Calculated properties

Q: What does r2SCAN+rVV10 give for one triplet O2 molecule in non-crystalline Ta3N5 (solute at rest in its lowest-energy site in one amorphous cell, centred 2.32 Å from the nearest atom of the solute-free host, minimum solute–host separation r(O–Ta) = 2.23 Å) (remark: a learned potential made the glass; bonds of the glass change; the search can miss sites where the gas takes an electron or reacts; for the intact gas, which may also react with the glass; the gas is partly an ion, which semilocal DFT favours; some of the gas's spin passes to the glass)?
A: The total Bader charge of the molecule is -0.85 e, the molecular spin population as a fraction of that of the isolated molecule is 0.41, the bond distance within the molecule is 1.343 Å, the maximum displacement d_max of any glass atom is 0.65 Å and the deformation energy of the glass is 1.61 eV.

Q: What does ωB97M-V//ωB97X-D3(BJ) give for the gas-phase oxidative addition of CH4 to IrCl(CO)3 to form IrH(CH3)Cl(CO)3 (remark: this method missed its lab check on transition metals' reaction enthalpies)?
A: The molar reaction enthalpy ΔrH at T = 298 K is 39.3 kJ mol⁻¹, the free enthalpy of reaction ΔrG at 100 °C and 1 bar is 91.2 kJ mol⁻¹, the free enthalpy of reaction ΔrG at 200 °C and 1 bar is 105.4 kJ mol⁻¹, the free enthalpy of reaction ΔrG at 300 °C and 1 bar is 119.4 kJ mol⁻¹ and the free enthalpy of reaction ΔrG at 400 °C and 1 bar is 133.3 kJ mol⁻¹.

Task: estimate the DD-PBE0 result for Cl-doped amorphous In-Zn-O (one Cl_O, In:Zn = 5:1) (averaged over sites, EF = CBM, ½Cl2 and ½O2 references) (remark: a learned potential made the glass; not checked against measurements; some sites trap no further electrons).
Answer: formation energy of the defect in the +1 charge state 0.99 eV

Q: What does HSE06 on r2SCAN geometries give for a Zn atom (bonded to 4 O; to 5 O without the defect; 3.60 Å from the defect) at interstitial H (charge -1; as a hydroxyl; nearest metals Ga at 2.3 Å, Ga at 2.4 Å, In at 2.7 Å, In at 2.8 Å and In at 3.0 Å) in amorphous 2:3:1 indium-gallium-zinc oxide (remark: such values missed their lab check; a learned potential made the glass; metals trap two of the electrons, and in HSE06 such forms are almost never as stable as charge +1; includes a lasting rearrangement of the glass)?
A: The ⁶⁷Zn quadrupolar coupling constant C_Q is 18.8 MHz.

Q: What does HSE06 on r2SCAN geometries give for an In atom (bonded to 6 O; 3.57 Å from the defect) at an O vacancy (charge +2; the missing O was bonded to 2 Ga and 1 Zn; nearest metals Ga at 1.9 Å, Zn at 2.1 Å, Ga at 2.6 Å, Ga at 3.2 Å and Zn at 3.3 Å) in amorphous In-Ga-Zn oxide (In:Ga:Zn = 1:3:2) (remark: such values missed their lab check, which had only other elements; a learned potential made the glass)?
A: The indium-115 quadrupolar coupling C_Q is 161 MHz.

Q: What does r2SCAN+rVV10 give for the reaction AsH2C(CH3)3(g) → AsHC(CH3)3* + H* (dissociative adsorption; AsHC(CH3)3 goes to the Ge atom and H to the Sn atom) at the two atoms of one dimer (bare Ge and bare Sn) on clean Ge(001)-2×1 (2.56 nm² cell)?
A: The bond distance of the new As-Ge bond in the product state is 2.45 Å and the bond distance of the new H-Sn bond in the product state is 1.72 Å.

Q: What does r2SCAN give for an In atom (neighbours O at 2.09, 2.19, 2.20 and 2.30 Å; H at 1.76 Å; nearest metal Ga at 3.18 Å; 1.76 Å from the defect) at an O vacancy holding one H (charge -1; as H on metal; the missing O was bonded to 1 In, 1 Ga and 2 Zn; nearest metals Ga at 1.7 Å, Zn at 1.9 Å, Zn at 1.9 Å, In at 2.6 Å and Ga at 3.2 Å) in amorphous 4:2:3 indium-gallium-zinc oxide (remark: not checked against measurements; a learned potential made the glass; metals trap two of the electrons, and in HSE06 such forms are almost never as stable as charge +1; without the cell's charged background, about 0.2 eV higher per unit of positive charge; with the core hole its sign may differ)?
A: The In 1s XPS binding energy shift (initial-state approximation) referenced to the mean of all In sites in the defect-free film is 0.25 eV and the initial-state contribution to the In 1s binding energy shift, referenced to the same atom with no defect present is -0.38 eV.

Q: What does HSE06 give for the complex formed by a Cu interstitial and a C-on-O substitution in α-aluminum(III) oxide (charge +1, spin 1, about C1 symmetry, nucleus: Al with 5 O at 1.84 to 2.04 Å and 1 C at 2.02 Å, 2.02 Å from the atom with the most spin) (remark: the isotropic part lacks core polarization)?
A: The principal ²⁷Al hyperfine coupling of smallest magnitude is 13.5 MHz, the intermediate-magnitude principal value of the ²⁷Al hyperfine tensor is 13.6 MHz and the largest-magnitude principal value of the ²⁷Al hyperfine tensor is 22.1 MHz.

Q: What does HSE06 give for a Ti-on-Zr substitution in baddeleyite (zirconium(IV) oxide) (net spin moment: 0 μB for charge 0, 1 μB for charge -1) (remark: such energies were too low in their lab check)?
A: The vertical emission energy for radiative capture of an electron by the defect in charge state 0 is 0.50 eV and the optical ionization energy (vertical) for electron detrapping from charge -1 is 2.58 eV.

Task: estimate the r2SCAN result for diffusion of the pair of substitutional Cu and a vacancy on Ta sites along the (10-12) twin boundary in WC-type TaN (remark: not checked against measurements; the defect probably lies lower away from the boundary; not relaxed in its magnetic state).
Answer: point-defect segregation energy from bulk TaN (negative if exothermic) -1.40 eV

Q: What does r2SCAN give for interstitial Na (Na(i)) diffusion in tantalum diboride in P6/mmm?
A: The net Bader charge of the Na atom in the transition state is 0.68 e, the transition-state sodium magnetic moment is 0 μ_B, the saddle-point relaxation volume is 20.6 Å³, the d_min(Na-B) at the TS is 1.94 Å and the d_min(Na-Ta) at the TS is 2.13 Å.

Q: What does ωB97M-V//r2SCAN+rVV10 give for the ligand transfer F* + SiF3Cl → Cl* + SiF4, which hands Cl to a top Zn atom (originally bonded to 4 F and 1 O) on fluorinated ZnO(10-10) in the wurtzite structure, 11.9×10¹⁴ F/cm² (in-plane supercell area: 1.34 nm2) (remark: not checked against measurements; the surface is metastable, as it has a lower form)?
A: The adsorption energy E_ads prior to reaction, with negative values for exothermic adsorption is -0.43 eV and the overall reaction energy for the lowest-energy surface structure found, separated reactants to separated products is -1.12 eV.

Task: estimate the HSE06 result for an O vacancy with added 2 Cl near the interface of SiO2 on Si(001) (model 2) (at a depth of 0.8 Å in the Si from interface 1) (remark: one site in one model; includes a wider rearrangement of the stack; not checked against measurements).
Answer: energy of passivation with Cl2 molecules as the source or sink of atoms (EF midway between the Si VBM and CBM, negative if exothermic) -2.57 eV and passivation reaction energy (negative if exothermic) from 2 HCl, releasing H2 (Fermi level at mid-gap of Si) -0.61 eV

Q: What does LDA give for layered hexagonal (held flat) GaN with Sb on 16.7% of the cation sites (stress-free, one quasi-random Ga40Sb8N48 cell) (remark: not checked against measurements)?
A: The a-axis length is 3.265 Å and the c-axis lattice parameter is 5.337 Å.

Q: What does RPBE//r2SCAN+rVV10 give for the reaction Al* + 3 F* + Sn(acac)2(g) → Al vacancy + AlF2(acac)(g) + SnF(acac)(g) at a top Al atom (originally bonded to 6 F) on sixfold-coordinated site on the α-AlF3 (01-12) surface (in-plane supercell area: 1.92 nm2) (remark: r2SCAN+rVV10 missed its lab check on which materials etch)?
A: The overall energy of reaction per atom etched is 1.87 eV.

Task: estimate the B3LYP-D4/C-PCM result for the TS1 structure on the aqueous-phase pathway for Si–O scission of Si(OSiH3)(OH)F-OSiH3 (a molecular model of SiO2) by the H2PO4⁻ anion (3 further explicit waters, etchant at 1 mol/L, associative path; at this point: Si-O forms).
Answer: Si–O(leaving group) distance 1.629 Å, magnitude of the imaginary frequency ν‡ 110 1/cm, forming Si–O bond distance 2.291 Å and forming bond–leaving group bond angle 81 degrees

Task: estimate the ωB97M-V/C-PCM//B3LYP-D4 result for the Si-O bond-breaking step in wet etching of Hf silicate by aqueous OH⁻ (cluster model SiF3-OHf(OH)3) (associative attack at 1 molar etchant, with 3 more water molecules included explicitly) (remark: this method missed its lab check; the change with temperature is unreliable; the metal has fewer neighbors than in many solids, so may react far more easily than its film; the metal may hold too few waters; forms with a further bridge, which can be much lower, were left out).
Answer: decadic logarithm of the Eyring–Polanyi rate per bond in s⁻¹ at 80 °C with etchant at 1 mol dm⁻³ 5.8

Q: What does r2SCAN with semicore states give for a Ga atom (bonded to 4 O at 1.81 to 1.93 Å) in amorphous In-Ga oxide (In:Ga = 1:1) (defect-free, quenched sample 5) (remark: such values missed their lab check; a learned potential made the glass)?
A: The ⁷¹Ga quadrupolar coupling constant C_Q is -29.8 MHz.

Q: What does optB88-vdW//rev-vdW-DF2 give for dmbd release from adsorbed Ru(dmbd)(CO)3, Ru(dmbd)(CO)3* → Ru(CO)3* + dmbd*, on Ru(0001) at a CO precoverage of 7.5 nm⁻² (1.59 nm² cell, dmbd: 2,3-dimethylbutadiene) (remark: the same calculation in rev-vdW-DF2 missed its lab check on clean surfaces' barriers; the clean surface's value is doubtful; DFT didn't follow the whole path; an earlier saddle may be higher)?
A: The ΔΔE_TS (covered − clean, each vs. gas phase) is 1.67 eV.

Task: estimate the PBEsol result for the band of the O-H stretch of hydrogen-bonded OH bonded to Si (one mode per cell) at the reacting site after the step Hf-O-H* + TiCl4 → Hf-O-TiCl3* + HCl (earlier: HfCl4 binds at O-H and loses Cl as HCl, then H2O replaces the grafted group's Cl with OH, releasing HCl (three times)) on α-cristobalite SiO2(101) with a single-silanol density of 4.9 nm⁻² (slab model with a cell area of 1.6 nm²) (remark: not checked against measurements; the product may have lower forms; rough, from few k-points).
Answer: infrared intensity per cell, sum of the two in-plane polarizations 1400 km/mol

Q: What does r2SCAN+rVV10 give for the band of the Mo-O stretch of O bonded to C and Mo (one mode per cell) at the reacting site after the step W(CO)6 → W(CO)5* + CO* on Mo(110) with no preadsorbed species (slab model with a cell area of 1.1 nm²) (remark: not checked against measurements; the product may have lower forms)?
A: The surface-normal component of the infrared intensity per cell is 1.7 km/mol.

Task: estimate the rev-vdW-DF2 result for Ru(dmbd)(CO)3 adsorbed on Al/Ru-terminated RuAl(110) (dmbd: 2,3-dimethylbutadiene) (remark: some starts fell apart, so it may be short-lived).
Answer: change in zero-point energy upon adsorption -0.1 eV, net Bader charge of the adsorbate -1.93 e, adsorption-induced work function change at a coverage of one adsorbate per 1.77 nm² -0.34 eV and harmonic ν_max of the adsorbate 3129 1/cm

Task: estimate the HSE06 on r2SCAN geometries result for GaAlAs2 in the P-4m2 structure with 6.25% Se occupancy of the As sublattice (1.4×10²¹ cm⁻³) (ordered alloy supercell, periodic charge-neutral doping, pristine r2SCAN lattice constants, SOC not included) (remark: not checked against measurements; the sampled k-points may miss some valleys).
Answer: height of the Fermi level above the conduction band bottom in the undoped crystal with the same free-electron density and a uniform neutralising background 0.505 eV

Task: estimate the rev-vdW-DF2 result for solid Bi(iPr)3 (molecular crystal, space group Pc, 2 formula units per primitive cell) (remark: this method missed its lab check on differences between like compounds; melting and decomposition are ignored; this method overstates metal-organics' vapor pressures, on average over tenfold; the crystal's vibrations may need more k-points; this functional's sublimation energies depend on the pseudopotentials).
Answer: decimal logarithm of the saturated vapour pressure in Pa at -25 °C -0.6, decimal logarithm of the saturated vapour pressure in Pa at 25 °C 2.2, decimal logarithm of the saturated vapour pressure in Pa at 75 °C 4.2 and T_sub(P_vap = 1 Torr) 296 K